Computed values

With HSE06 on r2SCAN geometries, we obtain for an O atom (bonded to 1 Ga and 2 Zn at 1.84 to 1.91 Å) (the higher in coupling of 2 such) in a-InGaZnO4 at a low density of 5.53 g/cm³ (defect-free, quenched sample 3) (remark: such values missed their lab check; a learned potential made the glass) a C_Q(¹⁷O) of 5.24 MHz.